First-principles data

We ran r2SCAN meta-GGA on the lanthanum rhodium nitride LaRhN [P4/mmm, no. 123] (element: H) and found that its mean binding energy of hydrogen in the interstices is 0.41 eV/atom, its volumetric swelling on hydrogen uptake is 3.5 %, its hydrogen uptake in atoms per formula unit is 2, its E_hull of the H-filled phase (that phase excluded from the hull) is -44 meV atom⁻¹ and its average volume change per H atom added is 1.0 Å^3.
We ran r2SCAN meta-GGA on intermetallic Ti2MoCu2 [I4/mmm, no. 139] (element: H) and found that its mean binding energy of hydrogen in the interstices is 0.30 eV/atom, its volumetric swelling on hydrogen uptake is 7.5 %, its hydrogen uptake in atoms per formula unit is 2, its E_hull of the H-filled phase (that phase excluded from the hull) is 99 meV atom⁻¹ and its average volume change per H atom added is 2.7 Å^3.
When intermetallic Y2Ni3Ir [R-3m, no. 166] (element: H) is calculated with r2SCAN meta-GGA, the mean binding energy of hydrogen in the interstices is 0.19 eV/atom, the volumetric swelling on hydrogen uptake is 12.3 %, the hydrogen uptake in atoms per formula unit is 3, the E_hull of the H-filled phase (that phase excluded from the hull) is 140 meV atom⁻¹ and the average volume change per H atom added is 3.9 Å^3.
We ran r2SCAN meta-GGA on the rhodium actinium nitride RhAcN [P4/mmm, no. 123] (element: H) and found that its mean binding energy of hydrogen in the interstices is 0.32 eV/atom, its volumetric swelling on hydrogen uptake is 2.2 %, its hydrogen uptake in atoms per formula unit is 2, its E_hull of the H-filled phase (that phase excluded from the hull) is -59 meV atom⁻¹ and its average volume change per H atom added is 0.7 Å^3.
When CsCl-type LaZn (element: H) is calculated with r2SCAN meta-GGA, the mean binding energy of hydrogen in the interstices is 0.39 eV/atom, the volumetric swelling on hydrogen uptake is 17.7 %, the hydrogen uptake in atoms per formula unit is 2 and the E_hull of the H-filled phase (that phase excluded from the hull) is 249 meV atom⁻¹.